Computed values

At the r2SCAN+rVV10 level, the band of the Si-O stretch of OH bonded to Si (mixed with the motion of the slab's own bonds; bend of OH bonded to Si; the higher in wavenumber of 2 such; 2 modes per cell) at the reacting site after the step O-HfBr3* + H2O → O-HfBr2(OH)* + HBr (earlier: HfBr4 binds at O-H and loses Br as HBr) on α-cristobalite SiO2(101) surface with 4.9 single silanol groups per nm² (cell area 1.6 nm²) (remark: the product may have lower forms) shows an avg. bond length (stretching bonds) of 1.628 Å, a longitudinal Cartesian force constant between the bonded atoms of 26.8 eV/Å² and a share of the assigned vibration in the band of 59 %.